amorphous In-Ga-Zn oxide (In:Ga:Zn = 3:1:2), O atom (neighbours Zn at 1.98 Å (which has 4 O), Zn at 2.04 Å (4 O), In at 2.18 Å (5 O), In at 2.26 Å (5 O); 2.41 Å from the defect) at an O vacancy (charge +2; the missing O was bonded to 2 In and 1 Zn; nearest metals Zn at 2.2 Å, In at 2.6 Å, In at 2.6 Å, Zn at 2.9 Å and In at 3.1 Å), 1 eV broadening, energy scale calibrated to ZnO's measured peak / r2SCAN with a full core hole (remark: not checked against measurements; a learned potential made the glass) / O K-edge XAS peak cross-section (1st of 2 peaks): 1.17 Mb / σ<sub>peak</sub> (O K-edge, 2nd of 2 peaks): 0.46 Mb
a-GaZnO (Ga:Zn = 5:1), O atom (bonded to 3 Ga at 1.85 to 2.01 Å), pristine structure from quench run 8 / r²SCAN (remark: such values missed their lab check; a learned potential made the glass) / ¹⁷O quadrupole coupling C_Q (eQV_zz/h): 5.65 MHz / electric field gradient asymmetry parameter: 0.21
a-InZnO (In:Zn = 1:3), O atom (bonded to 4 Zn; 3.51 Å from the defect) at an O vacancy holding one H (charge -1; as H on metal; the missing O was bonded to 1 In and 3 Zn; nearest metals In at 1.5 Å, Zn at 1.8 Å, Zn at 1.9 Å, Zn at 2.2 Å and In at 3.3 Å) / r²SCAN (remark: not checked against measurements; a learned potential made the glass; it may ionize in a larger cell; metals trap two of the electrons, and in HSE06 such forms are almost never as stable as charge +1; without the cell's charged background, about 0.2 eV higher per unit of positive charge; with the core hole its sign may differ) / O 1s binding energy shift in the initial-state approximation, relative to the O mean in the pristine film: -0.07 eV / initial-state O 1s core-level shift (CLS) from the same atom's binding energy in the pristine structure: -0.07 eV
antipolar orthorhombic Pbca HfO<sub>2</sub> with a cerium cation fraction of 6.25%, epitaxially strained to the (001) plane of the polar phase at +3% biaxial strain, in its own lowest-energy orientation, single Hf<sub>30</sub>Ce<sub>2</sub>O<sub>64</sub> SQS / r2SCAN+rVV10 / average volume per cation: 34.45 Å³ / average in-plane stress (positive = tensile, negative = compressive): 11.5 GPa
the second transition state in the aqueous cleavage of the Ge-Ge bond of Ge(GeH3)2(OH)-GeH3 (a cluster model of germanium) by F⁻ with NH4⁺, 3 further explicit waters, etchant at 1 mol/L, its parts already together, direct path with no adduct; at this point: H transfer / B3LYP-D4/C-PCM / internuclear distance of the scissile Ge–Ge bond to the leaving group: 4.178 Å / absolute value of the imaginary frequency: 1401 cm-1
a-Si<sub>3</sub>N<sub>4</sub> with 4.3 NH<sub>2</sub>/nm² and 4.3 NH/nm², etch step (*N)SiF3 + HF(g) + HF(g) → *NH + HF(g) + SiF4(g) (HF breaking the last Si-N back bond, with a second HF as the proton's relay; once the site has reacted with 2 HF; the site also has a dative bond to *NH2), reacting Si initially bonded to three F (1.61, 1.61, 1.63 Å) and two N (1.73, 2.15 Å), breaking the 1.73 Å bond, cell area 1.16 nm² / RPBE//r2SCAN+rVV10 (remark: not checked against measurements; its edge-sharing tetrahedra may be unusually reactive; one patch of a glass that a learned potential made; one site of one small amorphous model; the by-product is still bonded; the surface is metastable, as it has a lower form) / energy change on forming the adsorbed products from the separated reactants: -1.16 eV / desorption energy E<sub>des</sub> of both gas-phase products: 0.07 eV
pristine p(2×2)-reconstructed Ge(100) with buckled dimers, Cl atom (bonded to Ta; Cl-Ta 2.33 Å; one of 3 alike) of intact adsorbed TaCl5, adsorbed at a surface density of 0.78 × 10¹⁴ per cm² / PBEsol ΔSCF on r2SCAN+rVV10 geometries (remark: its lab check passed, but had no case like this; less sure, as electrons probably drifted into a level that the hole pulls down) / Cl 2p3/2 core-level binding energy (CLBE, from the surface's pre-adsorption vacuum level, aligned to one measured peak): 203.75 eV
hydroxylated α-Al2O3(0001), with 15.3 bridging OH per nm², loss peak (mostly the antisymmetric C-H stretch of CH3 bonded to Si) in the infrared difference spectrum (after less before, reacting groups only, field normal to the surface, 20 cm-1 line width) of the step O-SiMe3* + AlMe3 → O-AlMe2* + SiMe4 (earlier: SiMe3(NMe2) binds at O-H and loses NMe2 as HNMe2), 1.4 nm² cell / r2SCAN+rVV10 (remark: such values missed their lab check in r2SCAN+rVV10; the product may have lower forms) / harmonic normal-mode frequency: 3083 cm-1
hydrolytic cleavage of the indium–nitrogen bond of the InN model compound In(NH<sub>2</sub>)<sub>2</sub>(NH<sub>3</sub>)-NHIn(NH<sub>2</sub>)<sub>2</sub>(NH<sub>3</sub>) by H2O in an aqueous medium, model with 3 extra explicit waters, bond hydrolysis in pure water / LC-ωPBE-D3(BJ)/SMD//B3LYP-D4 (remark: this method missed its lab check; the change with temperature is unreliable; the metal has fewer neighbors than in many solids, so may react far more easily than its film; the metal may hold too few waters; ωB97M-V's barriers on metals are below measured ones; forms with a further bridge, which can be much lower, were left out) / log10 of the per-bond transition state theory rate in s⁻¹ at 80 °C in pure H2O: 6.3 / log10 of the per-bond transition state theory rate in s⁻¹ at 160 °C in pure H2O: 7.5
AlAs (F-43m), recoiling As atom, bonded to 4 Al, 144-atom cell at 0 K, kicked along [0.75 0.4 1], 54° from pointing at a bonded neighbour, on a line that passes 1.4 Å from the As atom 3.8 Å ahead, one trajectory after a recoil of 17.2 eV / r2SCAN molecular dynamics / instantaneous KE of the primary recoil (t = 60.27 fs): 3.94 eV / instantaneous KE of the primary recoil (t = 92.13 fs): 2.12 eV / instantaneous KE of the primary recoil (t = 134.41 fs): 1.11 eV / instantaneous KE of the primary recoil (t = 201.93 fs): 1.04 eV / instantaneous KE of the primary recoil (t = 304.2 fs): 0.12 eV / instantaneous KE of the primary recoil (t = 450.29 fs): 0.05 eV
zinc-blende ZnS (F-43m), interstitial H atom, spin magnetic moments of 0 and 1 μB in charge states +1 and 0, respectively / r²SCAN (remark: a lower electronic state was found; one charge is never the lowest (negative U); one vibration describes it poorly; from an extrapolated curve; such values missed their lab check) / HR factor, q = 0, starting at the q = +1 geometry: 59
InAlP2 (P-4m2) with C on 1.56% of the P sites (3.4×10²⁰ cm⁻³), ordered alloy, periodic array of neutral dopants, at the undoped r2SCAN lattice, no spin-orbit coupling / r²SCAN (remark: the same calculation in HSE06 missed its lab check) / conductivity effective mass of the undoped host with the same number of holes in the rigid-band model: 0.589 m_e / unscreened plasma frequency ħω_p (rigid-band model of the undoped host, same hole density): 0.893 eV
reaction CH<sub>3</sub>CH(CH<sub>3</sub>)OH* → CH<sub>3</sub>CH(CH<sub>2</sub>)OH* + H* on Ir(111) precovered with 1.9 hfac per nm², 1.61 nm² cell, hfac: hexafluoroacetylacetonate / r2SCAN+rVV10//rev-vdW-DF2 (remark: the same calculation in rev-vdW-DF2 missed its lab check on clean surfaces' barriers; the clean surface's cell may differ in width) / change in transition-state energy from the clean surface, with both energies relative to the gas: -0.29 eV
Si (silicon), substitutional S atom complexed with a substitutional Bi atom, spin magnetic moments of 0 and 1 μB in charge states +1 and 0, respectively / r²SCAN (remark: it has rearranged away from the named sites; depends on the cell's size; such energies were too low in their lab check) / vertical emission energy for radiative electron capture at charge state +1: 0.05 eV / vertical optical transition energy for electron ionization at q = 0: 0.11 eV / vertical emission energy for radiative capture of a hole by the defect in charge state 0: 0.66 eV / vertical optical ionization energy, hole to the valence band, initial charge state +1: 0.72 eV
4H-silicon carbide, substitutional P impurity at the Si site complexed with a substitutional B impurity at the Si site, 4H polytype, charge 0, Cs symmetry, local vibrational mode: the highest of 3 found about its light atoms, mostly of atoms other than the defect's P and B, in a phonon gap / r²SCAN (remark: its lab check passed, but had no case like this; the defect has a further local mode, which wasn't calculated) / mode frequency (harmonic): 721 cm-1
clean m-HfO<sub>2</sub>(-111), O atom (in C11H10Co2O5; bonded to C, and to Hf of the surface; one of 2 alike) of the adsorbed product of the step CCTBA → CO* + C11H10Co2O5* (CCTBA dissociates at its Co-C bond), adsorbed at a surface density of 0.76 × 10¹⁴ per cm² / r2SCAN+rVV10 (remark: the product may have lower forms) / O–C bond length: 1.16 Å / oxygen–hafnium bond distance to the surface: 2.39 Å / height above the topmost non-hydrogen atom of the adsorbate-free surface: 1.0 Å
MoP (molybdenum phosphide) (P-6m2), vacancy-mediated migration of Zn, substitutional on the P site, paired with V_P / r²SCAN / Bader charge on Zn in the most stable configuration: -0.16 e / m_Zn, lowest-energy state: 0 μB / ΔV<sub>rel</sub> (ground state): -3.4 Å³ / shortest Zn-Mo distance in the lowest-energy state: 2.54 Å / shortest Zn-P distance in the lowest-energy state: 3.12 Å
amorphous In-Ga-Zn oxide (In:Ga:Zn = 4:1:1), Ga atom (bonded to 4 O; 2.85 Å from the defect) at interstitial H (charge +1; as a hydroxyl; nearest metals In at 2.4 Å, In at 2.6 Å, In at 2.7 Å, Ga at 2.8 Å and Ga at 2.8 Å) / r²SCAN (remark: not checked against measurements; a learned potential made the glass; includes a lasting rearrangement of the glass; without the cell's charged background, about 0.2 eV higher per unit of positive charge; with the core hole its sign may differ) / Ga 1s binding energy shift in the initial-state approximation, relative to the Ga mean in the pristine film: -0.10 eV / initial-state Ga 1s core-level shift (CLS) from the same atom's binding energy in the pristine structure: -0.33 eV
hydroxylated (101) face of α-cristobalite (SiO<sub>2</sub>) bearing 4.9 Q³ silanols per nm², etch step (*O)SiF3 + HF(g) + NH3(g) → *OH + NH3(g) + SiF4(g) (HF breaking the last Si-O back bond, with NH3 as the proton's relay), simulation cell of 1.63 nm² / RPBE//r2SCAN+rVV10 (remark: r2SCAN+rVV10 missed its lab check on barriers; a barrierless path may exist; a higher saddle may lie on the way; a lower path may exist; the saddle covers only a later part of the step) / TS energy relative to isolated reactants: -0.42 eV
amorphous oxide with a metal composition of In:Ga:Zn = 1:1:4, O atom (bonded to 1 In, 1 Ga and 2 Zn; 3.25 Å from the defect) at an O vacancy (charge +2; the missing O was bonded to 1 In, 1 Ga and 2 Zn; nearest metals Zn at 2.1 Å, Zn at 2.3 Å, Ga at 2.3 Å, In at 2.6 Å and Ga at 2.9 Å) / LAK on r2SCAN geometries (remark: such values missed their lab check; a learned potential made the glass) / ¹⁷O quadrupole coupling C_Q (eQV_zz/h): 0.44 MHz
a-GaZnO (Ga:Zn = 1:1), Ga atom (bonded to 4 O at 1.83 to 1.90 Å), pristine structure from quench run 3 / HSE06 on r2SCAN geometries (remark: such values missed their lab check; a learned potential made the glass) / ⁷¹Ga quadrupolar coupling constant C_Q: 21.7 MHz
cleavage of the Sn(GeH<sub>3</sub>)Cl<sub>2</sub>–Cl bond in gas-phase Sn(GeH<sub>3</sub>)Cl<sub>3</sub> / CCSD(T)//ωB97X-D3(BJ) (remark: not checked against measurements) / bond strength (BDE, 0 K): 3.70 eV
OH adsorbed on Si-terminated Mo3Si(110) precovered with 14.8 Si per nm², 1.35 nm² cell / r2SCAN+rVV10//rev-vdW-DF2 (remark: the same calculation in rev-vdW-DF2 missed its lab check on clean surfaces; the layer has a lower arrangement that the search missed) / ΔE<sub>form</sub> (ref. H<sub>2</sub>O(g) and H<sub>2</sub>(g)): -0.99 eV / change in adsorption energy relative to the clean surface (positive = weaker binding): -0.16 eV
phosphosilicate glass with one P to eight Si (modelled as Si32P4O74), reaction P-O + HBr → P-Br + H-O of one molecule with one P-O bond, at one 1.56 Å bond picked as typical, with the attacked P bonded to 4 O, and the leaving O to 1 P and 1 Si at an angle of 127° to the bond / rev-vdW-DF2 on r2SCAN+rVV10 geometries (remark: barely checked against measurements; the glass is a bond-switching model; other bonds change too; probably about 0.2 eV too low, to judge by coupled cluster on molecules; the highest of 2 saddles; a higher saddle may lie on the way) / TS energy (relative to the isolated molecule and bare glass): 2.17 eV / activation barrier ΔE‡ referenced to the molecule's most stable precursor state at the bond: 2.35 eV